First-principles data

According to r²SCAN, a substitutional Hg impurity at the Zn site (HgZn) in ordered SrMg0.8Zn0.2 (space group P4/mmm) (1-in-4 replacement) has a substitution energy of -0.88 eV.
According to PET-OMat-S (machine-learned potential), V2WFe4Ga (space group Pmmm) has a formation energy of -0.08 eV/atom.
According to mTASK, nickel telluride (NiTe) (space group R3m) has a density of states within about 0.2 eV of the Fermi level of 0.494 states/eV per atom.
At the HISS level, yttrium platinum telluride (Y2PtTe) (space group R-3m) shows a calculated band gap of 0.00 eV.
At the HSE06 level, a substitutional Ge impurity at the Si site (GeSi) (next to 7 Hf, 1 Ni and 1 Si) in hafnium nickel silicide (Hf3NiSi3) (space group C2/m) (1-in-18 replacement) (remark: doubtful: it includes the strain energy of another functional's geometry) shows a substitution energy of 0.37 eV.
At the PET-OMat-S (machine-learned potential) level, the (11-20) face of Ca-Zn compound CaZn (space group R-3m) (6.5 Å slab) shows a surface energy of 0.56 J/m2.
According to vdW-DF2, the neutral Cd vacancy (VCd) (site 2 of 4) in Cd4Zn2S5Te (space group Cm) (24-atom supercell, referenced to the pure elements) (remark: doubtful: it includes the strain energy of another functional's geometry) has a formation energy of 2.75 eV.
At the LDA level, the (100) face of copper germanide (Cu5Ge) (space group C2/m) (3.8 Å slab) shows a density of states within about 0.2 eV of the Fermi level of 0.362 states/eV per atom.
At the SOGGA level, a substitutional Ag impurity at the Ca site (AgCa) in BaCa2MgSi2O8 (space group P-3) (1-in-6 replacement) shows a net spin moment of the cell of 0.999 μB and a largest spin moment on one atom of 0.372 μB.
According to HSE06, the neutral Rb vacancy (VRb) in rubidium manganese arsenide (RbMnAs) (space group P4/nmm) (24-site supercell) has a density of states within about 0.4 eV of the Fermi level of 0.279 states/eV per atom, a net spin moment of the cell of 0.000 μB and a largest spin moment on one atom of 4.084 μB.
At the rMS-RPBEl level, the (110) face of Ta-Au compound Ta8Au (space group I4/mmm) (20.4 Å slab) (remark: doubtful: it includes the strain energy of another functional's geometry) shows a surface energy of 2.90 J/m2.
At the r²SCAN level, a substitutional Zn impurity at the Co site (ZnCo) in Sr-Co-Al compound SrCo2Al9 (space group P6/mmm) (1-in-4 replacement) shows a lattice constant a of 7.901 Å, a lattice constant c of 3.943 Å, a mean distance from the doped site to its 9 nearest neighbours of 2.551 Å and a change in volume per atom of 2.432 %.
According to SCAN, a neutral Sr self-interstitial (Sr(i)) in ordered CsSrAs0.5Sb0.5 (space group P4mm) (24-atom supercell, referenced to the pure elements) (remark: doubtful: it includes the strain energy of another functional's geometry) has a formation energy of 1.70 eV.
According to GGA-PBEsol, the (100) face of molybdenum aluminum antimonide (MoAlSb) (space group I4mm) (3.4 Å slab) has a surface energy of 1.82 J/m2.
According to r²SCAN, the Pt-Pd-Ni compound PtPdNi2 (space group R-3m) has a density of states within about 0.2 eV of the Fermi level of 0.589 states/eV per atom, a mean Fermi velocity of 5.040 10⁵ m/s, a spin polarisation near the Fermi level of -47.23 %, a shear modulus (Hill average) of 90.74 GPa, a Young's modulus (Hill average) of 236.7 GPa and an elastic constant C11 of 345.9 GPa.
According to OFR2, Ag substituting for Ni in Ti3NiGe2Si2 (space group Pm) (1 in 4) has a density of states within about 0.4 eV of the Fermi level of 0.556 states/eV per atom.
At the r²SCAN level, the (101) face of Nb-Ga compound Nb5Ga3 (space group I4/mcm) (11.3 Å slab) shows a density of states within about 0.2 eV of the Fermi level of 0.808 states/eV per atom.
According to r²SCAN, the (100) surface of Pb4SnTe5 (space group I4/mmm) (9.1 Å film) has a calculated band gap of 0.89 eV. Experiment gives Pb0.8Sn0.2Te (alloy, Fm-3m) a band gap of 0.21 eV (300 K, p-type, near-surface region, from extrapolation of capacitance curve, electrolyte capacitance-voltage).
According to r²SCAN+SOC, Bi substituting for Ge in Pd2Ge (space group I4/mmm) (1 in 8) has a density of states within about 0.4 eV of the Fermi level of 0.370 states/eV per atom.
At the PET-OMat-S (machine-learned potential) level, lanthanum manganese germanide (LaMn3Ge2) (space group P6_3/mmc) shows a formation energy of -0.38 eV/atom.
At the PBEsol+DMFT level, a substitutional Fe impurity at the Al site (Fe(Al)) in A15 V3Al (1-in-8 replacement) shows a largest lasting moment of a d shell in the paramagnet of 0.433 μB and a largest instantaneous moment of a d shell of 1.945 μB.
At the HISS+SOC level, the (100) surface of Na2TlPO4 (space group I-42m) (14.1 Å film) shows an electron affinity of 3.17 eV.
At the r²SCAN+D3(BJ) level, Sc7TaPt2Pd4Zn2 (space group Cm) (closely spaced impurity pair) shows a density of states within about 0.4 eV of the Fermi level of 0.696 states/eV per atom.
At the GGA-PBEsol level, the neutral Ni vacancy (Vac(Ni)) (site 2 of 4) in vanadium nickel germanide (V2Ni9Ge) (space group P4/mmm) (48-atom supercell, referenced to the pure elements) shows a formation energy of 2.11 eV.